{"compound": "V4NbGe4 (vanadium niobium germanide)", "space_group": "I4/m", "method": "WC", "remark": "doubtful: it includes the strain energy of another functional's geometry", "enthalpy of formation [eV per atom]": 0.0}
{"compound": "intermetallic CuAu2AgIn", "space_group": "P3m1", "method": "rev-vdW-DF2", "remark": "doubtful: it includes the strain energy of another functional's geometry", "enthalpy of formation [eV per atom]": 0.0}
{"compound": "YGa2AlN4 (yttrium gallium aluminum nitride)", "space_group": "Pmm2", "method": "DFT (r2SCAN)", "enthalpy of formation [eV per atom]": -1.0}
{"compound": "TaAlRu3", "space_group": "Cmcm", "method": "DFT (LDA)", "enthalpy of formation [eV per atom]": -0.4}
{"compound": "Ca4MgZnO6 (calcium magnesium zinc oxide)", "space_group": "C2/m", "method": "DFT (LDA)", "remark": "doubtful: it includes the strain energy of another functional's geometry", "enthalpy of formation [eV per atom]": -2.9}
{"compound": "intermetallic Lu2Ni2Al", "space_group": "Immm", "method": "hybrid DFT (HSE06)", "enthalpy of formation [eV per atom]": -0.6}
{"compound": "intermetallic ZrVCr4", "space_group": "F-43m", "method": "RPA@r2SCAN", "enthalpy of formation [eV per atom]": 0.0}
{"compound": "intermetallic TaNbNi", "space_group": "Ima2", "method": "hybrid DFT (HSE06)", "remark": "doubtful: it includes the strain energy of another functional's geometry", "enthalpy of formation [eV per atom]": -0.2}